First-principles data

According to PBEsol, Ge substituting for Al (site 1 of 2) in ScAl3 in P4/mmm (under -1.5% of biaxial strain in the (001) plane, 16.7% Ge) has a density of states within about 0.4 eV of the Fermi level of 0.422 states/eV per atom.